Task: estimate the DFT (PBEsol) result for Ba2Zn4Si3GeO14 (Pm, no. 6).
Answer: ΔEf -2.37 eV/atom

Task: estimate the hybrid DFT (HSE06) result for the (100) surface of Sr4Au2N (I4/mmm) (7.6 Å film).
Answer: electronic density of states near the Fermi level (within about 0.2 eV) 0.474 states/eV per atom